Simulation summary

Ti2NbCo3 (Amm2) by DFT (r2SCAN) (remark: doubtful: it includes the strain energy of another functional's geometry) → formation energy 0.12 eV per atom
rhombohedral Zn₅HgSSe₅ (R3, no. 146) by Stillinger-Weber (force field) → lowest optical phonon at the zone centre (negative if imaginary) 71.99 cm⁻¹
orthorhombic Ta₂MoO₈ (Cmmm, no. 65) by PET-OMAD-S (machine-learned potential) → lowest optical phonon at the zone centre (negative if imaginary) -353.1 cm⁻¹
Rh5Ag (Cmmm) by BEEF-vdW → density of states within about 0.2 eV of the Fermi level 1.891 states/eV per atom